Task: estimate the transition-state theory on rev-vdW-DF2//r2SCAN+rVV10 result for the reaction MoO2Br2 → MoBr* + O* + O* + Br* (in which further bonds part too) on bare Mo(110) surface (lateral cell area 1.12 nm², under 10 Pa of gas) (remark: this method missed its lab check on sticking probabilities; an upper limit; no saddle was found).
Answer: log10 of the reaction probability per collision (250 °C) 0.0

Q: What does transition-state theory on rev-vdW-DF2//r2SCAN+rVV10 give for the reaction [C2H5S]* + MoO2Cl2 → Cl* + [C2H5S]MoO2Cl at a full inhibitor layer of ethanethiol (bound by EtSH → C2H5S* + ½ H2; 5.0 per nm²) on bare TiN(100) (1.78 nm² cell, gas at 10 Pa) (remark: not checked against measurements; an upper limit; with estimated vibrations)?
A: The log10 of the reaction probability per collision (400 °C) is 0.0.